Computed values

With HSE06+SOC, we obtain for hole carriers in rhombohedral In$_3$Se$_8$Y$_3$Zr [R-3m, #166] a S (900 K, doping 1e+18 cm⁻³) of 210 uV/K, a S (900 K, doping 1e+19 cm⁻³) of 252 uV/K and a S (900 K, doping 1e+20 cm⁻³) of 109 uV/K.

Calculations on monoclinic O$_8$P$_2$RbW [P2$_1$/c, #14] with r²SCAN+U yield a mean phonon frequency ⟨ω⟩ for Rb atoms of 77 cm^-1, a mean phonon frequency ⟨ω⟩ for W atoms of 182 cm^-1, a mean phonon frequency ⟨ω⟩ for P atoms of 651 cm^-1 and a mean phonon frequency ⟨ω⟩ for O atoms of 512 cm^-1.

Calculations on Bi4MgTe7 [P-3m1] with r²SCAN+rVV10 yield a d$_{NN}$(Mg–Te) of 2.99 Å and a d$_{NN}$(Bi–Te) of 3.04 Å.

Calculations on melilite-type Be$_2$GeO$_7$Sm$_2$ with r2SCAN yield an α$_e$ of 2.00, an electron polaron binding energy of 139 meV, a polaron-renormalized electron effective mass of 0.76 mₑ and a mean LO phonon frequency ω$_{LO}$ of 68 meV.

Calculations on electrons in K4BeAs2 [R-3m] with HSE06+SOC yield a S (300 K, doping 1e+18 cm⁻³) of -331 uV/K, a S (300 K, doping 1e+19 cm⁻³) of -150 uV/K and a S (300 K, doping 1e+20 cm⁻³) of -41 uV/K.

Calculations on langasite-type Ga$_5$La$_3$O$_{14}$Zr with r2SCAN yield a mean La on-site force constant of 169 N/m, a mean Ga on-site force constant of 364 N/m, a mean Zr on-site force constant of 377 N/m and a mean O on-site force constant of 212 N/m.

Calculations on tetragonal BLaNRh [P4/nmm, #129] with r2SCAN yield an electron-phonon resistivity at 300 K of 18 μΩ cm.

Calculations on tetragonal Ni$_2$O$_8$SrV$_2$ [I4$_1$cd, #110] (evaluated at temperature T = 600 K) with r²SCAN+U yield a lattice thermal conductivity of 1.4 W/(m·K), a κ$_{lat}$ without phonon-isotope scattering of 1.4 W/(m·K), a lattice thermal conductivity at a grain size of 100 nm of 1.3 W/(m·K), a thermal diffusivity due to phonons of 0.45 mm²/s, a ρc_v of 3.19 MJ/(m³ K) and a heat-capacity-weighted anharmonic phonon linewidth as a percentage of frequency of 5.5.